DFT results

At the LDA level, In_Mn in Y₂MnSe₄ in I4₁/amd (1-in-4 replacement) (remark: doubtful: the moment doesn't fit the electron count, so bands are partly filled on this k-mesh) shows a net spin magnetisation per cell of 14.89 μ_B and a largest atomic spin magnetic moment of 4.691 μ_B.
At the SCAN+rVV10 level, Va_Te⁰ (site 4 of 4) in Mo₂VReTe₈ in Imm2 (calculated in a cell of 24 atoms) (remark: doubtful: the moment doesn't fit the electron count, so bands are partly filled on this k-mesh) shows a net spin magnetisation per cell of 1.498 μ_B and a largest atomic spin magnetic moment of 1.680 μ_B.
According to N12, Lu_Hf (site 2 of 2) in Hf₃N₄ in C2/m (1-in-12 replacement) (remark: doubtful: the moment doesn't fit the electron count, so bands are partly filled on this k-mesh) has a net spin magnetisation per cell of 0.624 μ_B and a largest atomic spin magnetic moment of 0.063 μ_B.
According to r²SCAN+rVV10, Zn_Li (site 1 of 2) in hexagonal LiO in P6₃/mmc (1-in-36 replacement) has a net spin magnetisation per cell of 1 μ_B and a largest atomic spin magnetic moment of 0.081 μ_B.
At the PBEsol+D3(BJ) level, Zn_Li (4-fold site) in ordered K₀.₄Li₀.₆I in C2/m (1-in-9 replacement) shows a net spin magnetisation per cell of 1 μ_B and a largest atomic spin magnetic moment of 0.325 μ_B.
According to PBEsol, Sr_K (3-fold site) in K₇NbAs₄ in Pmn2₁ (1-in-14 replacement) has a net spin magnetisation per cell of 1 μ_B and a largest atomic spin magnetic moment of 0.170 μ_B.
At the r2SCAN level, v_Ga⁰ in ordered FeGa₀.₅Al₀.₅ in Fm3̄m (calculated in a cell of 32 atoms) (remark: doubtful) shows a net spin magnetisation per cell of 34.74 μ_B.
According to r²SCAN+rVV10, a neutral O interstitial in FeOBr in P2/c (24-atom cell) has a net spin magnetisation per cell of 0.000 μ_B and a largest atomic spin magnetic moment of 3.844 μ_B.
According to GAM, Zrᵢ⁰ in Ni₂ZrSnO₆ in R3 (calculated in a cell of 40 atoms) (remark: not the ground state) has a net spin magnetisation per cell of 14 μ_B and a largest atomic spin magnetic moment of 1.447 μ_B.
According to LDA, As_Te (site 6 of 7) in Mo₃VSeTe₇ in P3m1 (1-in-21 replacement) (remark: doubtful: the moment doesn't fit the electron count, so bands are partly filled on this k-mesh) has a net spin magnetisation per cell of 2.828 μ_B and a largest atomic spin magnetic moment of 0.959 μ_B.
According to WC, As_C (site 2 of 2) in K₂HN₃C₃O₃ in Cmcm (1-in-6 replacement) has a net spin magnetisation per cell of 1 μ_B and a largest atomic spin magnetic moment of 0.211 μ_B.
According to r2SCAN, Ti_Sr⁰ in SrTiF₅ in C2/c (calculated in a cell of 28 atoms) has a net spin magnetisation per cell of 6 μ_B and a largest atomic spin magnetic moment of 1.411 μ_B.
According to PBEsol, Heᵢ⁰ in PuCl₃ in P6₃/m (calculated in a cell of 24 atoms) has a net spin magnetisation per cell of 30 μ_B and a largest atomic spin magnetic moment of 4.734 μ_B.
According to vdW-DF2, v_O⁰ (site 3 of 3) in double perovskite LiLa₂MoO₆ (calculated in a cell of 40 atoms) has a net spin magnetisation per cell of 6 μ_B and a largest atomic spin magnetic moment of 1.592 μ_B.
At the optPBE-vdW level, Si_Mg in wolframite-type MgMoO₄ (1-in-4 replacement) shows a net spin magnetisation per cell of 0.001 μ_B and a largest atomic spin magnetic moment of 0.000 μ_B.
At the LDA level, Sb substituting for Sn in SnZrBr6 in C2/m (1 in 4) shows a net spin magnetisation per cell of 1 μ_B and a largest atomic spin magnetic moment of 0.192 μ_B.
According to optB88-vdW, Hᵢ⁰ in ordered Ge₃.₅Si₃.₅C in Cm (calculated in a cell of 32 atoms) (remark: doubtful: the moment doesn't fit the electron count, so bands are partly filled on this k-mesh) has a net spin magnetisation per cell of 0.505 μ_B and a largest atomic spin magnetic moment of 0.150 μ_B.
At the MS1 level, Mn_Ag in NaAg₃TiTe₄ in P4̄3m (1-in-12 replacement) shows a net spin magnetisation per cell of 4 μ_B and a largest atomic spin magnetic moment of 4.185 μ_B.
According to r2SCAN, v_Fe⁰ in CaFeSbO₅ in C2/c (calculated in a cell of 32 atoms) has a net spin magnetisation per cell of 6 μ_B and a largest atomic spin magnetic moment of 3.797 μ_B.
According to HISS, Pb_In in ScCd₃InO₆ in R3m (1-in-4 replacement) (remark: doubtful) has a net spin magnetisation per cell of 0.500 μ_B and a largest atomic spin magnetic moment of 0.123 μ_B.
According to PBEsol, In_Sn in Sr₄SnO₆ in R3̄c (1-in-4 replacement) has a net spin magnetisation per cell of 1 μ_B and a largest atomic spin magnetic moment of 0.088 μ_B.
At the r²SCAN+rVV10 level, v_In⁰ in a sheet of InCrS₃ (calculated in a cell of 20 atoms) (remark: doubtful) shows a net spin magnetisation per cell of 9 μ_B and a largest atomic spin magnetic moment of 2.888 μ_B.
At the r2SCAN level, Bi_S (site 3 of 3) in AgCd₂GaS₄ in Pmn2₁ (1-in-16 replacement) shows a net spin magnetisation per cell of 1 μ_B.
According to PBEsol+U+SOC, Si-site vanadium in cubic CaSiO₃ perovskite in Pm3̄m (1-in-8 replacement) has a net spin magnetisation per cell of 0.999 μ_B, a largest atomic spin magnetic moment of 1.071 μ_B and a largest single-atom μ_orb (magnitude) of 0.423 μ_B.